DFT results

Formula  Space group  System  Theory  Remark  Result
Y2Ni2In  #127  r2SCAN structure  DFT (PBEsol)  -  ballistic conductance per unit area across the (001) plane 0.508 ×10¹⁵ S/m²; ballistic conductance per unit area across the (100) plane 0.426 ×10¹⁵ S/m²; ballistic conductance per unit area across the (110) plane 0.467 ×10¹⁵ S/m²; ballistic conductance per unit area across the (101) plane 0.526 ×10¹⁵ S/m²; ballistic conductance per unit area across the (111) plane 0.541 ×10¹⁵ S/m²
C14 Laves phase LuRe2  -  r2SCAN structure  r2SCAN meta-GGA  -  ballistic conductance per unit area across the (0001) plane 0.640 ×10¹⁵ S/m²; ballistic conductance per unit area across the (10-10) plane 0.513 ×10¹⁵ S/m²; ballistic conductance per unit area across the (11-20) plane 0.529 ×10¹⁵ S/m²; ballistic conductance per unit area across the (10-11) plane 0.583 ×10¹⁵ S/m²
Y4C5  Pbam  r2SCAN structure, axes c < a < b  DFT (PBEsol)  -  ballistic conductance per unit area across the (111) plane 0.391 ×10¹⁵ S/m²
Cu3Au-type PdCu3  -  -  TASK  not checked against measurements  ballistic conductance per unit area across the (001) plane 0.888 ×10¹⁵ S/m²; ballistic conductance per unit area across the (110) plane 0.960 ×10¹⁵ S/m²; ballistic conductance per unit area across the (111) plane 0.930 ×10¹⁵ S/m²; orientation-averaged ballistic conductance per unit area 0.928 ×10¹⁵ S/m²
YNi4P2  #136  r2SCAN structure  HSE06 hybrid DFT  -  ballistic conductance per unit area across the (001) plane 0.429 ×10¹⁵ S/m²; ballistic conductance per unit area across the (100) plane 0.512 ×10¹⁵ S/m²; ballistic conductance per unit area across the (110) plane 0.528 ×10¹⁵ S/m²; ballistic conductance per unit area across the (101) plane 0.457 ×10¹⁵ S/m²; ballistic conductance per unit area across the (111) plane 0.471 ×10¹⁵ S/m²
LaPt2B2C  I4/mmm  r2SCAN structure  HSE06 hybrid DFT  -  ballistic conductance per unit area across the (001) plane 0.628 ×10¹⁵ S/m²; ballistic conductance per unit area across the (100) plane 0.519 ×10¹⁵ S/m²; ballistic conductance per unit area across the (110) plane 0.541 ×10¹⁵ S/m²; ballistic conductance per unit area across the (101) plane 0.542 ×10¹⁵ S/m²; ballistic conductance per unit area across the (111) plane 0.557 ×10¹⁵ S/m²
LiLaBi2  #129  r2SCAN structure  DFT (PBEsol)  without dispersion, so weakly bound layers or chains may lie too far apart  ballistic conductance per unit area across the (001) plane 0.105 ×10¹⁵ S/m²; ballistic conductance per unit area across the (100) plane 0.380 ×10¹⁵ S/m²; ballistic conductance per unit area across the (110) plane 0.337 ×10¹⁵ S/m²; ballistic conductance per unit area across the (101) plane 0.356 ×10¹⁵ S/m²; ballistic conductance per unit area across the (111) plane 0.326 ×10¹⁵ S/m²
YNiIn2  #63  r2SCAN structure, axes a < c < b  LAK  -  ballistic conductance per unit area across the (111) plane 0.431 ×10¹⁵ S/m²
hexagonal NbB2  -  -  RPBE  not checked against measurements  ballistic conductance per unit area across the (0001) plane 1.24 ×10¹⁵ S/m²; ballistic conductance per unit area across the (10-10) plane 1.22 ×10¹⁵ S/m²; ballistic conductance per unit area across the (11-20) plane 1.23 ×10¹⁵ S/m²; ballistic conductance per unit area across the (10-11) plane 1.22 ×10¹⁵ S/m²; orientation-averaged ballistic conductance per unit area 1.22 ×10¹⁵ S/m²
La7Pd3  #186  r2SCAN structure  DFT (PBEsol)  -  ballistic conductance per unit area across the (0001) plane 0.307 ×10¹⁵ S/m²; ballistic conductance per unit area across the (10-10) plane 0.210 ×10¹⁵ S/m²; ballistic conductance per unit area across the (11-20) plane 0.213 ×10¹⁵ S/m²; ballistic conductance per unit area across the (10-11) plane 0.278 ×10¹⁵ S/m²
Mo5Ge3  #140  r2SCAN structure  DFT (PBEsol)  -  ballistic conductance per unit area across the (001) plane 0.501 ×10¹⁵ S/m²; ballistic conductance per unit area across the (100) plane 0.438 ×10¹⁵ S/m²; ballistic conductance per unit area across the (110) plane 0.408 ×10¹⁵ S/m²; ballistic conductance per unit area across the (101) plane 0.485 ×10¹⁵ S/m²; ballistic conductance per unit area across the (111) plane 0.474 ×10¹⁵ S/m²
Li2CdPb  #225  r2SCAN structure  r2SCAN meta-GGA  -  ballistic conductance per unit area across the (001) plane 0.599 ×10¹⁵ S/m²; ballistic conductance per unit area across the (110) plane 0.658 ×10¹⁵ S/m²; ballistic conductance per unit area across the (111) plane 0.667 ×10¹⁵ S/m²
CrB-type ZrNi  -  r2SCAN structure, axes a < c < b  r2SCAN + spin-orbit coupling  the lattice has imaginary phonons at 295 K in one or more functionals  ballistic conductance per unit area across the (111) plane 0.507 ×10¹⁵ S/m²
Pt3Ge  #140  r2SCAN structure  LAK  the lattice has imaginary phonons at 295 K in one or more functionals  ballistic conductance per unit area across the (001) plane 0.122 ×10¹⁵ S/m²; ballistic conductance per unit area across the (100) plane 0.130 ×10¹⁵ S/m²; ballistic conductance per unit area across the (110) plane 0.122 ×10¹⁵ S/m²; ballistic conductance per unit area across the (101) plane 0.129 ×10¹⁵ S/m²; ballistic conductance per unit area across the (111) plane 0.127 ×10¹⁵ S/m²
YPdSi  Pmmn  r2SCAN structure, axes a < c < b  HSE06 hybrid DFT  -  ballistic conductance per unit area across the (001) plane 0.198 ×10¹⁵ S/m²; ballistic conductance per unit area across the (100) plane 0.382 ×10¹⁵ S/m²; ballistic conductance per unit area across the (010) plane 0.276 ×10¹⁵ S/m²; ballistic conductance per unit area across the (110) plane 0.370 ×10¹⁵ S/m²; ballistic conductance per unit area across the (101) plane 0.345 ×10¹⁵ S/m²; ballistic conductance per unit area across the (011) plane 0.238 ×10¹⁵ S/m²
In3Te4  #166  r2SCAN structure  HSE06 hybrid DFT  without dispersion, so weakly bound layers or chains may lie too far apart  ballistic conductance per unit area across the (0001) plane 0.0653 ×10¹⁵ S/m²; ballistic conductance per unit area across the (10-10) plane 0.214 ×10¹⁵ S/m²; ballistic conductance per unit area across the (11-20) plane 0.212 ×10¹⁵ S/m²; ballistic conductance per unit area across the (10-11) plane 0.213 ×10¹⁵ S/m²